Simulation summary

Formula & Symmetry & System & Theory & Remark & Result \\
\hline
hydroxylated α-Al2O3(0001), with 15.3 bridging OH per nm² & - & C atom (in C4H13AlN; bonded to 3 H and N; one of 2 alike) of the adsorbed product of the step O-H* + AlH3(NEtMe2) → O-AlH2(NEtMe2)* + H2, coverage 0.73 per nm² & PBEsol ΔSCF on r2SCAN+rVV10 geometries & not checked against measurements; the product may have lower forms & core-level C 1s binding-energy shift (relative to C bonded to 3 H and N in gaseous AlH3(NEtMe2)) -1.84 eV \\
VC & Fm-3m & O trapped at a vacancy of V, O next to 5 V, host C displaced off the lattice sites, including the vacancy's formation, O taken from H2O with release of H2, removed V referred to the pure element & r²SCAN & not checked against measurements; run without spin, though r2SCAN would give the crystal moments & dissolution energy neglecting zero-point vibrations 3.55 eV; heat of solution with zero-point correction 3.31 eV \\
low-temperature quartz SiO$_2$(0001) with 9.7 F per nm² & - & surface unit cell of 1.44 nm² & HSE06//r2SCAN+rVV10 & - & VBM of the upper half of the slab vs. vacuum -10.51 eV; CBM of the slab's upper half vs. vacuum -1.88 eV \\
a-InGaZnO (In:Ga:Zn = 5:1:3) & - & Ga atom (bonded to 4 O; 3.16 Å from the defect) at an O vacancy (charge 0; the missing O was bonded to 2 In, 1 Ga and 1 Zn; nearest metals In at 1.7 Å, In at 1.9 Å, Zn at 2.6 Å, Ga at 3.2 Å and Ga at 3.3 Å) & r²SCAN & such values missed their lab check; a learned potential made the glass & ⁷¹Ga quadrupolar coupling constant C_Q 14.8 MHz; EFG asymmetry parameter η 0.82 \\